DFT results

potassium sodium gadolinium bromide KNa2GdBr6 in R3, rhombohedral by r2SCAN+rVV10 -> m* of holes parallel to the (001) plane 5.6 mₑ, hole effective mass along [001] 3.0 mₑ
C$_{8}$H$_{22}$N$_{2}$O$_{7}$ in P2$_{1}$, no. 4 by r2SCAN+rVV10 -> effective hole mass m$_{h}$ along the reciprocal axis a* 10 mₑ, hole effective mass along [001] 28 mₑ, b-axis hole effective mass 31 mₑ
TlAg$_{2}$SnBr$_{8}$ in P$\bar{1}$, no. 2 by r2SCAN+rVV10 -> hole effective mass at 7° from the normal to the ac plane 3.4 mₑ, effective mass of holes at an angle of 8° to [101] 9.4 mₑ, effective mass of holes at an angle of 24° to [1$\bar{1}$$\bar{1}$] 43 mₑ
Ca$_{4}$SbNTe in Cmcm, no. 63 by r2SCAN+rVV10 -> hole effective mass along [001] 0.31 mₑ, hole eff. mass (a direction) 0.53 mₑ, b-axis hole effective mass 0.61 mₑ
GeTeBr in C2/m, no. 12 by r2SCAN+rVV10 -> b-axis hole effective mass 0.15 mₑ, effective hole mass along a direction 4° from the a axis 0.82 mₑ, m* of holes at 4° from the normal to (001) 5.9 mₑ
CsCrGe$_{2}$Cl$_{8}$ in P$\bar{3}$, no. 147 by r2SCAN+U+rVV10 -> m* of holes parallel to the (001) plane 4.3 mₑ, hole effective mass along [001] 2.3 mₑ
Ra2ScWO6 in R-3m by r2SCAN+U -> m* of holes parallel to the (001) plane 3.4 mₑ, hole effective mass along [001] 2.3 mₑ
Pd$_{2}$SBr$_{2}$ in I4$_{1}$/amd, no. 141 by r2SCAN+rVV10 -> m* of holes parallel to the (001) plane 2.1 mₑ, hole effective mass along [001] 0.54 mₑ
C2H4BrN3 in P21/c by r2SCAN+rVV10 -> effective mass of holes at an angle of 23° to [101] 11 mₑ, b-axis hole effective mass 15 mₑ
RuSe2 in C2/m by r2SCAN+rVV10 -> hole eff. mass (a direction) 0.49 mₑ, hole effective mass perpendicular to the ab plane 0.60 mₑ, b-axis hole effective mass 1.4 mₑ
Tl$_{4}$MoF$_{7}$ in C2/m, no. 12 by r2SCAN+U -> hole eff. mass (a direction) 8.1 mₑ
NpH$_{2}$Br in R$\bar{3}$m, no. 166 by r2SCAN+rVV10 -> m* of holes parallel to the (001) plane 4.9 mₑ
sodium holmium chloride Na3HoCl6 in P2_1/c, monoclinic by r2SCAN+rVV10 -> m* of holes at 5° from the normal to (001) 1.8 mₑ, effective hole mass along a direction 5° from the a axis 7.8 mₑ, b-axis hole effective mass 10 mₑ
Cs2SnSb2S6 in P-3 by r2SCAN+rVV10 -> m* of holes parallel to the (001) plane 1.6 mₑ, hole effective mass along [001] 31 mₑ
Cs$_{2}$B$_{12}$Cl$_{12}$ in R$\bar{3}$, no. 148 by r2SCAN meta-GGA -> m* of holes parallel to the (001) plane 34 mₑ
Sr$_{2}$AlTiS$_{5}$ in Cmc2$_{1}$, no. 36 by r2SCAN meta-GGA -> hole eff. mass (a direction) 4.8 mₑ
CuGaTeS in Cc, no. 9 by r2SCAN meta-GGA -> valence-band hole effective mass at an angle of 16° to the reciprocal axis a* 0.24 mₑ, b-axis hole effective mass 0.77 mₑ, effective mass of holes at 16° to the c-axis 1.5 mₑ
K$_{4}$HgAs$_{2}$ in R$\bar{3}$m, no. 166 by r2SCAN+rVV10 -> m* of holes parallel to the (001) plane 2.7 mₑ, hole effective mass along [001] 10 mₑ
C18H14N2O4S in P-1 by r2SCAN+rVV10 -> hole effective mass along [001] 2.8 mₑ, effective hole mass along a direction 13° from the a axis 29 mₑ
Sn4TeS3 in Pm by r2SCAN+rVV10 -> b-axis hole effective mass 0.22 mₑ, effective hole mass along a direction 2° from the a axis 0.56 mₑ, m* of holes at 2° from the normal to (001) 11 mₑ
GaTeF in Pm, no. 6 by r2SCAN+rVV10 -> b-axis hole effective mass 0.24 mₑ, m* of holes at 4° from the normal to (001) 1.0 mₑ, effective hole mass along a direction 4° from the a axis 1.8 mₑ
Tl$_{4}$Y$_{3}$NpSe$_{8}$ in R$\bar{3}$m, no. 166 by r2SCAN+rVV10 -> m* of holes parallel to the (001) plane 0.92 mₑ, hole effective mass along [001] 7.1 mₑ
Ag2PbTiF8 in P2/m by r2SCAN meta-GGA -> b-axis hole effective mass 4.7 mₑ, hole effective mass perpendicular to the ab plane 9.6 mₑ
Ti7O13 in P-1 by r2SCAN+U -> b-axis hole effective mass 1.3 mₑ, valence-band hole effective mass at an angle of 3° to the reciprocal axis a* 25 mₑ